Simulation summary

r²SCAN+rVV10 run on PaHTeS (R3m, No. 160) finished: formation energy per atom = -1.19 eV/atom
r²SCAN+rVV10 run on CsK2AgO2 (I4/mmm, No. 139) finished: formation energy per atom = -1.09 eV/atom
r2SCAN run on Ba4RhO6 (R-3c) finished: formation energy per atom = -2.39 eV/atom
r²SCAN+rVV10 run on GdPuBr6 (C2, No. 5) finished: formation energy per atom = -1.99 eV/atom
r2SCAN run on CaYMg2Au4 (R-3m, No. 166) finished: formation energy per atom = -0.74 eV/atom
r²SCAN+rVV10 run on BaPa2Se5 (I4/mcm, No. 140) finished: formation energy per atom = -1.89 eV/atom
r2SCAN run on Cr2AsP (Pmmn) finished: formation energy per atom = -0.49 eV/atom
r²SCAN+U+rVV10 run on Mn3SBr7 (P3, No. 143) finished: formation energy per atom = -0.86 eV/atom
r2SCAN run on Ba4Ru3PoO12 (C2/m) finished: formation energy per atom = -2.01 eV/atom
r2SCAN run on ScPtAu2 (I4/mmm) finished: formation energy per atom = -0.79 eV/atom
r²SCAN+rVV10 run on CsCaDyBr6 (P-31c, No. 163) finished: formation energy per atom = -2.18 eV/atom
r²SCAN+U run on Cs2NpO2F4 (C2/m, No. 12) finished: formation energy per atom = -3.20 eV/atom
r2SCAN run on Ba2PtAu (Amm2, No. 38) finished: formation energy per atom = -0.83 eV/atom
r²SCAN+rVV10 run on RbErSeS (R3m, No. 160) finished: formation energy per atom = -2.10 eV/atom
r2SCAN run on Ni6B2P (Immm, No. 71) finished: formation energy per atom = -0.31 eV/atom
r²SCAN+rVV10 run on C8H8Cl2N4Pd (P-1, No. 2) finished: formation energy per atom = -0.04 eV/atom